DFT-r2SCAN gives Zn2AlO2N [Cmc21] an electron band mass of 0.28 m0.

DFT-r2SCAN gives Zr9Mo4Pd intermetallic [P63/mmc] an average interband dielectric loss factor ε″ over the 800–2500 nm band of 58.

DFT-r2SCAN predicts that zirconium titanium telluride (ZrTi2Te) [Cmcm] has a volume dependence of the magnetic moment, ∂ln m/∂ln V of 1.90 and a bulk modulus −V(∂P/∂V) of 114 GPa.

DFT-HSE06 gives francium rhodium hydride (Fr3RhH6) [Fm-3m] a calculated direct band gap of 4.23 eV, a calculated band gap including spin-orbit coupling of 4.14 eV and a calculated direct band gap with SOC of 4.14 eV.

DFT-r2SCAN gives ordered YIn0.5Ga4.5 [P4/mmm] a 4d-projected local density of states at the Fermi level per eV per yttrium atom of 0.52, a 5s-projected local density of states at the Fermi level per eV per indium atom of 0.18, a 5p-projected local density of states at the Fermi level per eV per indium atom of 0.18, a 4s-projected local density of states at the Fermi level per eV per gallium atom of 0.11 and a 4p-projected local density of states at the Fermi level per eV per gallium atom of 0.29.

r²SCAN+rVV10 gives C6H4O2NCl [P-1] an electron density-of-states effective mass of 3.0 m0, an effective conduction band density of states (300 K) of 1.3e+20 cm⁻³, a CB1–CB2 separation of 0.05 eV, an effective mass (holes) of 7.4 m0, a hole density-of-states effective mass of 6.4 m0 and an effective density of states in the valence band at room temperature of 4.1e+20 cm⁻³.

DFT-HSE06 gives tantalum telluride (Ta2Te) [C2/m] a calculated band gap including spin-orbit coupling of 0.00 eV.

DFT-r2SCAN predicts that Ca3Rh2Ga3 [Pnma] has a Rh 4d orbital occupancy per atom of 8.6, a mean energy of the filled rhodium 4d states measured from the Fermi level of -2.48 eV, a Ga 4s orbital occupancy per atom of 1.4, a mean energy of the filled gallium 4s states measured from the Fermi level of -6.42 eV, a Ga 4p orbital occupancy per atom of 2.5 and a mean energy of the filled gallium 4p states measured from the Fermi level of -2.27 eV.

DFT-r2SCAN predicts that Ca4RhGa intermetallic [C2/c] has an ε_2^inter(0.5 eV) of 63, an ε_2^inter(0.75 eV) of 53, an ε_2^inter(1 eV) of 36, an ε_2^inter(1.25 eV) of 26, an ε_2^inter(1.5 eV) of 21 and an ε_2^inter(2 eV) of 12.

r²SCAN+rVV10 predicts that CsRbPaBr6 [P-31c] has an electron density-of-states effective mass of 18 m0, an effective conduction band density of states (300 K) of 1.9e+21 cm⁻³, an energy separation to the next conduction band of the same spin of 0.00 eV, an energy of the opposite-spin conduction band minimum above the CBM of 0.42 eV, a hole density-of-states effective mass of 20 m0 and an effective density of states in the valence band at room temperature of 2.2e+21 cm⁻³.

r²SCAN+U predicts that rubidium sodium cerium bromide (Rb2NaCeBr6) [P21/c] has a heat of formation of -2.09 eV/atom.

DFT-r2SCAN predicts that Li3Mg2NbO6 [Fddd] has an electron density-of-states effective mass of 2.1 m0, an effective conduction band density of states (300 K) of 7.8e+19 cm⁻³, a CB1–CB2 separation of 0.02 eV, an effective mass (holes) of 1.9 m0, a hole density-of-states effective mass of 7.1 m0 and an effective density of states in the valence band at room temperature of 4.8e+20 cm⁻³.

DFT-r2SCAN predicts that Sr2Zn3GaSn4 intermetallic [P-4m2] has a magnitude of the Ga quadrupole coupling constant of 20.0 MHz and a highest nuclear quadrupole resonance frequency of gallium of 10.0 MHz.

DFT-r2SCAN predicts that HoScO2Se [P21/m] has a shortest Sc–O bond length of 2.04 angstrom, a shortest Ho–O bond length of 2.21 angstrom and a shortest Sc–Se bond length of 2.74 angstrom.

r²SCAN+U predicts that lithium actinium plutonium oxide (Li2AcPuO6) [R-3] has a heat of formation of -2.71 eV/atom.

r²SCAN+rVV10 gives rubidium molybdenum arsenide (Rb2Mo3As3) [P-6m2] a reflectance at 450 nm of 43 %, a reflectance at 550 nm of 45 %, a reflectance at 633 nm of 40 % and a reflectance at 650 nm of 38 %.

r²SCAN+U shifted to the HSE06 gap predicts that barium tin vanadium oxide (Ba2SnVO6) [I4/mmm] has a long-wavelength refractive index of 2.11, a high-frequency dielectric constant of 4.46, an optical constant n at 589 nm of 2.17, an optical anisotropy Δn in the long-wavelength limit of 0.120, a birefringence (λ = 589 nm) of 0.141 and a ν_d of 25.

DFT-r2SCAN predicts that Y2PdPt3Al4 intermetallic [P-4m2] has a ρλ along the worst axis of 28.3 ×10⁻¹⁶ Ω m².

DFT-r2SCAN predicts that palladium vanadium oxide (PdV2O6) [C2/m] has an electron density-of-states effective mass of 2.7 m0, an effective conduction band density of states (300 K) of 1.1e+20 cm⁻³, a CB1–CB2 separation of 1.04 eV, an effective mass (holes) of 4.4 m0, a hole density-of-states effective mass of 7.8 m0 and an effective density of states in the valence band at room temperature of 5.4e+20 cm⁻³.

DFT-r2SCAN predicts that YSc2Al9 intermetallic [P4/mmm] has an average Bader volume of Y of 15.4 Å3, an average Bader volume of Sc of 11.6 Å3 and an average Bader volume of Al of 19.4 Å3.

r²SCAN+rVV10 predicts that GeS2 [P42/nmc] has a K/G of 1.79, a longitudinal sound velocity of 4.21 km s⁻¹, a speed of sound (transverse waves) of 2.38 km s⁻¹, a v_m of 2.65 km s⁻¹, a θ_Debye of 280 K and a minimum lattice thermal conductivity κ_min of 0.63 W/mK. In the lab, GeS2 (amorphous) shows a Debye temperature of 170 K (low-temperature limit).

DFT-r2SCAN gives strontium rhodium antimonide (SrRh2Sb2) [I4/mmm] a μ_Rh of 0.39 μ_B.

DFT-r2SCAN gives barium zinc germanide (BaZn2Ge2) [I4/mmm] a ρλ along the worst axis of 49.6 ×10⁻¹⁶ Ω m².

r²SCAN+rVV10 gives ordered Ba0.5Sr0.5Sb [P-62m] a Bader partial charge averaged over Ba sites of 1.30 e, a Bader partial charge averaged over Sr sites of 1.41 e and a Bader partial charge averaged over Sb sites of -1.35 e.